First-principles data

DFT (LDA) predicts that Zn$_{6}$NbHf in No. 123 has a N(E) within ~0.2 eV of E$_{F}$ of 0.503 states/eV per atom.
LAK predicts that BiPdBaO$_{6}$ in No. 149 has a N(E) within ~0.2 eV of E$_{F}$ of 0.981 states/eV per atom.
r²SCAN+SOC predicts that TaTi$_{2}$C in No. 194 (at a pressure of 15 GPa) has a N(E) within ~0.2 eV of E$_{F}$ of 0.811 states/eV per atom.
r²SCAN+rVV10 predicts that MgLi$_{3}$O in No. 221 has a N(E) within ~0.2 eV of E$_{F}$ of 0.439 states/eV per atom.
DFT-HSE06 predicts that RhPd$_{2}$Fe in No. 119 has a N(E) within ~0.2 eV of E$_{F}$ of 0.550 states/eV per atom, a spin polarization near E$_{F}$ of -57.65 % and a largest local magnetic moment (spin contribution) of 3.611 μ_B.
DFT-r2SCAN gives Rh8Co in I4/mmm (at 8 GPa) a N(E) within ~0.2 eV of E$_{F}$ of 1.342 states/eV per atom, a spin polarization near E$_{F}$ of 17.76 % and a largest local magnetic moment (spin contribution) of 1.936 μ_B.
OFR2 gives MnCrV$_{6}$ in No. 65 a N(E) within ~0.2 eV of E$_{F}$ of 1.144 states/eV per atom.
HISS gives Hg7In in Fm-3m a N(E) within ~0.2 eV of E$_{F}$ of 0.238 states/eV per atom, an elastic stiffness coefficient c$_{11}$ of 4.00 GPa, an elastic stiffness coefficient c$_{12}$ of 23.33 GPa and an elastic stiffness coefficient c$_{44}$ of 4.45 GPa.
DFT (LDA) gives TiNbCo6 in Fm-3m a N(E) within ~0.2 eV of E$_{F}$ of 1.118 states/eV per atom.
DFT-HSE06 predicts that NbRh7 in Fm-3m has a N(E) within ~0.2 eV of E$_{F}$ of 0.522 states/eV per atom.
DFT-r2SCAN gives Hg$_{2}$CdMgS$_{4}$ in No. 99 a N(E) within ~0.2 eV of E$_{F}$ of 0.184 states/eV per atom.
TASK gives Al$_{5}$Ni$_{3}$PtIr in No. 99 a N(E) within ~0.2 eV of E$_{F}$ of 0.298 states/eV per atom.
DFT-HSE06 gives Zr$_{4}$AsSe$_{5}$ in No. 12 ((001) in-plane biaxial strain of -1.2%) a N(E) within ~0.2 eV of E$_{F}$ of 0.314 states/eV per atom, a strain energy of 3.400 meV atom⁻¹ and a mean in-plane normal stress in the tension-positive convention of -1.954 GPa.
DFT-HSE06 predicts that half-Heusler PbAuDy has a N(E) within ~0.2 eV of E$_{F}$ of 2.353 states/eV per atom, a spin polarization near E$_{F}$ of -96.80 % and a largest local magnetic moment (spin contribution) of 4.926 μ_B.
DFT-PBEsol predicts that Pb$_{3}$InPt$_{4}$La$_{2}$ in No. 115 has a N(E) within ~0.2 eV of E$_{F}$ of 0.570 states/eV per atom.
DFT-r2SCAN predicts that PtPd$_{2}$CoSe$_{6}$ in No. 148 has a N(E) within ~0.2 eV of E$_{F}$ of 0.500 states/eV per atom.
PBEsol+SOC predicts that WFe2Ni5 in I4/mmm has a N(E) within ~0.2 eV of E$_{F}$ of 0.927 states/eV per atom, a largest local magnetic moment (spin contribution) of 2.140 μ_B and a largest orbital moment magnitude on any atom of 0.074 μ_B.
DFT (LDA) gives D019 Co$_{3}$Mo ((0001) in-plane biaxial strain of +1%) a N(E) within ~0.2 eV of E$_{F}$ of 1.035 states/eV per atom, a spin polarization near E$_{F}$ of -0.06 % and a largest local magnetic moment (spin contribution) of 0.038 μ_B.
SG4 predicts that Mo$_{8}$Cu in No. 139 has a N(E) within ~0.2 eV of E$_{F}$ of 0.780 states/eV per atom.
DFT-PBEsol predicts that Au$_{3}$Ni$_{2}$La$_{2}$ in No. 12 has a N(E) within ~0.2 eV of E$_{F}$ of 0.494 states/eV per atom.
r²SCAN+rVV10 predicts that Nb3MoRu2 in P4/mmm (remark: doubtful) has a N(E) within ~0.2 eV of E$_{F}$ of 0.700 states/eV per atom.
SCAN+rVV10 predicts that Al$_{5}$Ni$_{2}$La in No. 71 has a N(E) within ~0.2 eV of E$_{F}$ of 0.316 states/eV per atom.
r²SCAN-L gives Co$_{4}$Ru$_{2}$NbTa in No. 25 a N(E) within ~0.2 eV of E$_{F}$ of 1.019 states/eV per atom.
DFT-r2SCAN gives NiAg2CuSn2 in Immm a N(E) within ~0.2 eV of E$_{F}$ of 0.424 states/eV per atom.